Simulation summary

## underdense amorphous InGaZnO4 of density 5.24 g/cm³, O atom (bonded to 2 In and 1 Ga; to 2 In and 2 Ga without the defect; 3.84 Å from the defect) at interstitial H (charge -1; as H on metal; nearest metals Zn at 1.6 Å, Zn at 1.7 Å, Ga at 3.0 Å, In at 3.1 Å and Zn at 3.1 Å)
LAK on r2SCAN geometries results
remark: such values missed their lab check; a learned potential made the glass; usually not the lowest form at this charge; includes a lasting rearrangement of the glass
quadrupole coupling C_Q of ¹⁷O: -2.54 MHz

## α-quartz SiO2 (P3221), C on O's site next to Mg on Si's site, charge 0, spin 1, about C1 symmetry, nucleus: O with 2 Si at 1.61 to 1.62 Å, 3.09 Å from the atom with the most spin
DFT-HSE06 results
remark: the ground state is unsure
net p spin on the atom (in its PAW sphere): 0.007 electrons